First-principles data

crystal; symmetry; case; method; result
C10H8Er2N4O14S; C2/c; -; r2SCAN+rVV10; nearest-neighbour bond length d(Er–O) 2.26 Å
C10H10O12Zn2; P21/c; -; r2SCAN+rVV10; "effective mass of electrons at an angle of 7° to the crystallographic a axis 1.3 m₀; effective electron mass in the b direction 3.8 m₀; conduction-band effective mass at 7° from the normal to the (001) plane 8.5 m₀"
InSbO4; Cmmm; 121Sb Mössbauer spectrum; DFT-r2SCAN; "Sb isomer shift relative to InSb 7.98 mm/s; eQV_zz(Sb) -5.67 mm/s; principal component of the electric field gradient at the antimony site 12.9 ×10²¹ V/m²; asymmetry parameter of the electric field gradient at Sb 0.93"
Sr2NpO5; C2/c; -; r2SCAN shifted to the HSE06 gap; "threshold energy for direct absorption of 1 per micrometer 5.02 eV; calculated absorption onset relative to the band gap 0.92 eV; threshold energy for direct absorption of 10 per micrometer 5.25 eV; 589 nm absorption coefficient due to k-conserving transitions 0.00 per μm; η_max of an ideal 0.5 μm thick solar cell (direct transitions only) 0.0 %"
TlAg2PO4; I222; -; DFT-r2SCAN; "calculated Eg (direct) 1.99 eV; calculated band gap including spin-orbit coupling 1.72 eV"
Ti2AgAu; P4mm; -; DFT-r2SCAN; "L* (CIELAB colour) 82; colour parameter a* -3; CIELAB b* 11; colour coordinate C* (CIELAB) 11"
La4CeP5; I4/m; -; r2SCAN+rVV10; heat of formation -1.8 eV per atom
CuMoF6; I4/mmm; -; r2SCAN+U; "magnitude of the Mo quadrupole coupling constant 5.59 MHz; highest Mo NQR frequency 1.68 MHz"